DFT results

formula & symmetry & theory & elastic stiffness c33 [GPa] & elastic stiffness c44 [GPa] & Poisson's ratio (Hill) & isotropic aggregate V$_{P}$ [km/s] & v$_{t}$ (polycrystal) [km/s] & Debye temperature from elastic constants [K] \\
\hline
RbYS2 & R-3m & PBEsol & 83.52 & 28.33 & 0.243 & 4.764 & 2.774 & 307.6 \\